Within HSE06 with spin-orbit coupling, monoclinic Cs2Ag2ZnAs2 [C2/m] is found to have a minimum direct gap minus fundamental gap from HSE06 with spin-orbit coupling of 0.00 eV and a SOC-induced band gap narrowing (HSE06) of 0.00 eV. tetragonal Zr3Pt4Sb4 [I-42m] was studied in HSE06 with spin-orbit coupling, where its minimum direct gap minus fundamental gap from HSE06 with spin-orbit coupling equals 0.45 eV and its SOC-induced band gap narrowing (HSE06) equals 0.11 eV.